{"compound": "ZrVN2 (zirconium vanadium nitride)", "space_group": "P4/mmm", "system": "under uniaxial strain of +2.25% in the [110] direction, other dimensions fixed", "method": "GGA-PBE", "DOS near E_F (about ±0.2 eV) [states/eV per atom]": 0.735, "average v_F [10⁵ m/s]": 3.823, "electron spin polarization in an energy window around E_F [%]": 44.83, "largest local spin magnetic moment μ_spin [μB]": 1.112}
{"compound": "KNiHf2F11", "space_group": "C2/m", "method": "PBE+U", "lattice parameter a [angstrom]": 9.331, "b-axis lattice constant [angstrom]": 7.012, "lattice parameter c [angstrom]": 7.715, "conventional unit-cell parameter β [degrees]": 114.6}
{"compound": "In2Ga2AlN5 (indium gallium aluminum nitride)", "space_group": "C2221", "system": "+0.5% uniaxial deformation along [010]", "method": "HSE06@PBE", "calculated VBM–CBM gap [eV]": 1.63}
{"compound": "ThNi2P2", "space_group": "P4/nmm", "method": "GGA-PBEsol", "enthalpy of formation [eV per atom]": -1.12}
{"compound": "ordered Na0.5Li2.5P", "space_group": "P3m1", "method": "DFT-LDA", "C33 [GPa]": 77.94, "C44 [GPa]": 24.10, "VRH Poisson's ratio": 0.192, "longitudinal acoustic velocity (polycrystalline average) [km s⁻¹]": 7.103, "polycrystalline transverse sound velocity [km s⁻¹]": 4.384, "Debye characteristic temperature from elastic data [K]": 578.3}
{"compound": "Pt5InAs (platinum indium arsenide)", "space_group": "P4/mmm", "system": "biaxially strained by +1% in the (100) plane", "method": "GGA-PBE", "volume [Å³/atom]": 17.0}
{"compound": "iron palladium", "space_group": "R-3m", "method": "EAM (force field)", "Hill shear modulus [GPa]": 52.83, "E_Hill [GPa]": 143.8, "C11 [GPa]": 269.5, "C12 [GPa]": 135.7, "C13 [GPa]": 113.6, "C33 [GPa]": 282.2}
{"compound": "LaSi2TaO8", "space_group": "I-4m2", "method": "PBE0@PBE", "calculated lowest direct bandgap [eV]": 5.857}
{"compound": "TaZrCN", "space_group": "R3m", "system": "on the lattice of TaNbCN", "method": "GGA-PBE", "DOS near E_F (about ±0.2 eV) [states/eV per atom]": 0.276, "average v_F [10⁵ m/s]": 8.251}
{"compound": "LiSbO3", "space_group": "R-3", "system": "-1.5% biaxial strain in the (11-20) plane", "method": "GGA-PBE", "electron effective mass m* [m_e]": 0.44}
{"compound": "ordered In0.5Ga0.5As", "space_group": "P4/mmm", "method": "PW91", "volume [Å³/atom]": 22.6}
{"compound": "fluorite PrO2", "system": "pressure: 12 GPa", "method": "GGA-PBEsol", "net spin moment [μ_B/atom]": 0.33}
{"compound": "MgSnSe2 (magnesium tin selenide)", "space_group": "P4mm", "method": "rev-vdW-DF2", "wavenumber of the lowest-lying optical phonon at the Brillouin zone centre (negative if imaginary) [1/cm]": 26.35}
{"compound": "Bi8Se3S", "space_group": "P3m1", "system": "+2.4% uniaxial strain along [0001], other dimensions held", "method": "PW91", "DOS near E_F (about ±0.4 eV) [states/eV per atom]": 0.442}
{"compound": "MnNiAg2 intermetallic", "space_group": "P4/mmm", "method": "DFT-LDA", "net spin moment [μ_B/atom]": 1.04}
{"compound": "VNbO4 (vanadium niobium oxide)", "space_group": "Cmmm", "system": "biaxially strained by +1.5% in the (001) plane", "method": "GGA-PBE", "DOS near E_F (about ±0.2 eV) [states/eV per atom]": 0.514, "electron spin polarization in an energy window around E_F [%]": 79.49, "largest local spin magnetic moment μ_spin [μB]": 1.467}